Calculated properties

compound  symmetry  method  shear modulus G [GPa]  Young's modulus (Y) [GPa]
Cu2AlTe2I  I-4m2  r2SCAN  23  59
Mg-Rh-Pd compound Mg<sub>4</sub>RhPd  F-43m  r2SCAN  37  96
Hf5MoAl2  R-3m  r2SCAN  41  112
W2TeSe3  P3m1  r²SCAN+rVV10  37  89
CdI2-type zirconium diselenide  -  r²SCAN+rVV10  24  58
Sc<sub>6</sub>WO<sub>12</sub> (scandium tungsten oxide)  R-3  r2SCAN  33.9  92.5
PaOs<sub>3</sub>B (protactinium osmium boride)  P6<sub>3</sub>/mmc  r²SCAN+rVV10  135  349
Co<sub>3</sub>Be<sub>3</sub>SiB<sub>2</sub>  P-62m  PBEsol  109  282
CoSnTa<sub>2</sub>O<sub>8</sub> (cobalt tin tantalum oxide)  P-42<sub>1</sub>m  r²SCAN+U  93  243
Ga<sub>2</sub>Se<sub>5</sub> (gallium selenide)  Pnn2  r²SCAN+rVV10  19  46
Na-Ga-Sn compound NaGaSn<sub>2</sub>  Pna2<sub>1</sub>  r2SCAN  28  69
LiY<sub>2</sub>AlB<sub>8</sub> (lithium yttrium aluminum boride)  Amm2  PBEsol  163  372
ErCl3  Fddd  r²SCAN+rVV10  4  12
Hf-Ru-Ir-Ga compound HfRu<sub>2</sub>Ir<sub>2</sub>Ga<sub>3</sub>  P-4m2  r²SCAN+rVV10  114  295
Tm3S4  C2/m  r2SCAN  36  94
alpha-trititanium pentoxide  -  r2SCAN  68  183
Cd<sub>4</sub>SnAs<sub>2</sub>Se<sub>3</sub>  I-4m2  r2SCAN  19  50
Cs-Li-Pb compound Cs<sub>7</sub>LiPb<sub>8</sub>  C2/c  r²SCAN+rVV10  6  15
ZnGa<sub>2</sub>SiAs<sub>4</sub>  I-4  r2SCAN  48  118
CuAlTeS  Cc  r2SCAN  32  84
Ba<sub>2</sub>CuWO<sub>6</sub> (barium copper tungsten oxide)  C2/m  r²SCAN+U  43  114
Sc<sub>2</sub>Mg<sub>7</sub>N (scandium magnesium nitride)  P-3m1  r2SCAN  32  79
LiGa<sub>6</sub>Si (lithium gallium silicide)  Cmce  r²SCAN+rVV10  38  95
HgTaO<sub>3</sub> (mercury tantalum oxide)  P4<sub>1</sub>2<sub>1</sub>2  r2SCAN  63  161
Ta<sub>2</sub>MoO<sub>8</sub> (tantalum molybdenum oxide)  Cmm2  r²SCAN+rVV10  111  286
Ta<sub>4</sub>IrSi<sub>3</sub> (tantalum iridium silicide)  I4/mcm  PBEsol  95  250
Cs<sub>2</sub>K<sub>3</sub>O (cesium potassium oxide)  Immm  PBEsol  3  7
Ga<sub>4</sub>GeSe<sub>4</sub>  I-4  r²SCAN+rVV10  30  73
Cd<sub>2</sub>Sn<sub>3</sub>O<sub>8</sub> (cadmium tin oxide)  C2/m  r2SCAN  36  98
BaLa4Si3O13  P63  r2SCAN  54  140
Cu-Au compound Cu<sub>2</sub>Au  Cmmm  r2SCAN  43  119
Li-Ru-Pd compound LiRu<sub>9</sub>Pd<sub>2</sub>  P-6m2  r2SCAN  107  278